DFT results

* Zr5Ga2Si (zirconium gallium silicide) in I4/mcm: DFT (r2SCAN) mean atomic volume 20.0 Å3/atom
* Sr2LaInN (strontium lanthanum indium nitride) in P4/mmm: r2SCAN+rVV10 mean atomic volume 28.3 Å3/atom
* Zr-Ru-Pt-In compound ZrRuPtIn in I-4m2: DFT (r2SCAN) mean atomic volume 17.2 Å3/atom
* La5Rh2O12 (lanthanum rhodium oxide) in C2/m: DFT (r2SCAN) mean atomic volume 15.3 Å3/atom
* K2PaNpN4 in P2/m: DFT (r2SCAN) mean atomic volume 17.6 Å3/atom
* YAu3In in Pmmn: DFT (r2SCAN) mean atomic volume 21.1 Å3/atom
* C30H26CuN4O4 in P-1: r2SCAN+rVV10 mean atomic volume 9.5 Å3/atom
* Yb3Ni7B2 (ytterbium nickel boride) in P63/mmc: DFT (r2SCAN) mean atomic volume 12.8 Å3/atom